First-principles data

- reaction Ru(CH3)Cp(CO)2(g) + 23/4 NH3(g) → Ru(s) + 23/4 HCN(g) + 2 CO(g) + 37/4 H2(g) + 1/4 CH4(g): optB88-vdW//rev-vdW-DF2 (remark: this method missed its lab check, putting depositions too far uphill) ΔE_rxn (electronic) 12.77 eV, Gibbs free energy change at 200 °C for gaseous reactants and products each at 1 bar 3.80 eV, Gibbs free energy change at 300 °C for gaseous reactants and products each at 1 bar 2.39 eV, Gibbs free energy change at 400 °C for gaseous reactants and products each at 1 bar 0.97 eV
- monoclinic P21/c Hf0.5Zr0.5O2 with 3.12% Ca substitution on the cation sublattice and, on the O sublattice, 1.56% charge-compensating plus 1.56% uncompensated vacancies, stress-free, one quasi-random Zr16Hf15CaO62 cell: LDA (remark: not checked against measurements) average low-frequency dielectric constant at constant strain 18.5, one third of the trace of the optical dielectric tensor 5.31, smallest eigenvalue of the static εr tensor at zero strain change 15.3, ε2^S (static, ε1^S ≤ ε2^S ≤ ε3^S, principal values) 19.3, largest principal static εr at constant strain 20.8
- a bilayer of SnSSe (S-Sn-Se from the bottom) on PtSe2 in AbC CbA stacking, sites lettered from the bottom, anions in capitals, strained to a common lattice: HSE06-D3(BJ) on r2SCAN+rVV10 geometries (remark: not checked against measurements) electrostatic potential jump from the vacuum below to the vacuum above 356.4 mV
- monoclinic hafnium(IV) oxide (P2_1/c, #14), Ta–Ba complex (Ta(Hf)–Ba(Hf)), net spin 1 μB at charge 0 and 0 μB at charge -1, in a metastable form at charge -1: r2SCAN + one-dimensional multiphonon theory with HSE06 coupling (remark: one charge is never the lowest (negative U); such values missed their lab check badly, and real capture can be far faster) direct non-radiative multiphonon capture cross-section for electrons at 300 K, defect initially in charge state 0 2e-24 cm²
- single Ge atom adsorbed on Pd(111): transition-state theory on RPBE with PBEsol's prefactor (remark: the same calculation in r2SCAN+rVV10 missed its lab check on barriers; the slab's magnetism may be an artefact) jump rate per path along the easiest diffusion direction at 25 °C 1.3e+09 s⁻¹, jump rate per path along the easiest diffusion direction at 100 °C 6e+09 s⁻¹, jump rate per path along the easiest diffusion direction at 250 °C 3.5e+10 s⁻¹, jump rate per path along the easiest diffusion direction at 400 °C 9.3e+10 s⁻¹
- reaction Zr(CH3)2Cp2* → Zr(cyclo[CCHCHCHCH])(CH3)2(Cp)* + H* on Al-terminated D023-ZrAl3(110): RPBE//rev-vdW-DF2 (remark: this method puts whole depositions too far uphill) reaction energy for separately adsorbed reactants and products -0.06 eV
- niobium trialuminide (I4/mmm, #139), Pd on the Al site, the lowest of the inequivalent sites, rich limits set by the pure elements or spontaneous vacancies, ignoring other compounds: optB86b-vdW on r2SCAN geometries (remark: not checked against measurements) solution energy of Pd under Nb-rich conditions, relative to bulk Pd -0.78 eV, solution energy of Pd under Al-rich conditions, relative to bulk Pd -0.22 eV
- hydroxylated α-cristobalite SiO2(101) (single silanols, 4.9 OH/nm²), band of the Si-O stretch of O bonded to Hf and Si (mixed with the Hf-O stretch of O bonded to Hf and Si; one mode per cell) at the reacting site after the step O-H* + HfI4 → O-HfI3* + HI, 1.6 nm² cell: rev-vdW-DF2 (remark: not checked against measurements; the product may have lower forms) infrared intensity I⊥ (per cell, field perpendicular to the surface plane) 420 km/mol
- α-aluminum(III) oxide, Ca–C complex (Ca(Al)–C(O)), charge -1, spin 1, about C1 symmetry, nucleus: Ca with 5 O at 2.07 to 2.34 Å and 1 C at 2.34 Å, part of the defect, 2.34 Å from the atom with the most spin: HSE (remark: the isotropic part lacks core polarization) ⁴³Ca Fermi contact coupling -16.2 MHz, anisotropic ⁴³Ca hyperfine constant b (A∥ = a + 2b) -3.09 MHz
- (La, Cl)-codoped ZrO2 in the antipolar Pbca structure (3.12% cation and 1.56% anion substitution, respectively), stress-free, one quasi-random Zr31LaO63Cl cell: LDA (remark: not checked against measurements) pseudocubic short-axis length 5.015 Å, median of the three pseudocubic lattice parameters 5.061 Å, max(apc, bpc, cpc) 5.241 Å
- reaction Co(iPr-dad)2(g) + 8 SiH2Cl2(g) → CoSi2(s) + 6 SiCl2(g) + 6 C2H2(g) + 4 HCN(g) + 14 H2(g) + 4 HCl(g), iPr-dad: 1,4-diisopropyl-1,4-diazabutadiene: ωB97M-V with measured sublimation enthalpies and rev-vdW-DF2's formation energy of the solid (remark: this method missed its lab check) ΔHr at 298 K 30.90 eV
- pyridine adsorbed on GaAs(100)-(2×2), ending in As-S pairs, coverage 0.78 per nm², intact: HSE06-D3//r2SCAN+rVV10 (remark: not checked against measurements) adsorbate binding energy Eb (more negative = stronger binding) -0.94 eV